DFT results

crystal & space group & system & functional & result \\
\hline
In4Au2Mg3 & C2/m & - & DFT (PBEsol) & average distance between In and its 4 nearest neighbours 2.896 Å \\
ZnNi2Sc2 (010) surface & Immm & thickness t = 5.1 Å & DFT (r2SCAN) & surface formation energy 1.9 J/m^2 \\
Fe2Ir9Ni & P4/mmm & neutral Ni-on-Fe antisite, 48-atom cell, from the pure elements & PET-OMat-S (machine-learned potential) & E_form 0.5 eV \\
ZnIr3Ru2 (110) surface & P4/mmm & thickness t = 3.8 Å & r²SCAN+SOC & E_vac − EF 5.1 eV \\